DFT results

compound & system & method & remark & relative energy with respect to the polar structure [meV per 5-atom cell] \\
\hline
an α-In2Se3-type monolayer of Ga2S3 & in a form that is polar, but stacked as AbBaC, on the polar form's lattice & PBEsol & not checked against measurements & 7.15 \\